Computed values

Within DFT-r2SCAN, a (110)-oriented surface of α-Gd<sub>2</sub>NCl<sub>3</sub> (terminated by half a layer of Cl over Cl, pattern: 2 of 2 that end so) is found to have a tensile surface stress averaged over directions of 0.4 N/m.
A (10-11)-oriented surface of Cu<sub>3</sub>MgFe<sub>2</sub>O<sub>8</sub> [R-3m, rhombohedral] (terminated by half a layer of Cu over Fe) was studied in DFT-r2SCAN, where its tensile surface stress averaged over directions equals 0.3 N/m.
A (10-10)-oriented surface of Na<sub>3</sub>Ca<sub>3</sub>InP<sub>4</sub> [P6<sub>3</sub>mc, hexagonal] (terminated by Ca over 2 Na) was studied in DFT-r2SCAN, where its tensile surface stress averaged over directions equals -0.2 N/m.
The (001) surface of LaIr2Si [Cmcm] (ending in LaIr2Si over LaIr2Si) was studied in DFT-r2SCAN, where its tensile surface stress averaged over directions equals 1.5 N/m.
Within DFT-r2SCAN, the (111) surface of B2 NiAl [Pm-3m] (ending in half a plane of Ni over Al) is found to have a tensile surface stress averaged over directions of 2.7 N/m.
Within DFT-r2SCAN, a (100)-oriented surface of alpha′-Ag<sub>3</sub>In (terminated by half a layer of AgIn over 2 Ag) is found to have a tensile surface stress averaged over directions of 0.7 N/m.
A (111)-oriented surface of Pt<sub>2</sub>RhSb [P4/mmm, tetragonal] (terminated by Pt<sub>2</sub>RhSb over Pt<sub>2</sub>RhSb) was studied in DFT-r2SCAN, where its tensile surface stress averaged over directions equals 4.4 N/m.
A (110)-oriented surface of ScZrN<sub>2</sub> [P4/mmm, tetragonal] (terminated by ScZrN<sub>2</sub> over ScZrN<sub>2</sub>) was studied in DFT-r2SCAN, where its tensile surface stress averaged over directions equals 3.1 N/m.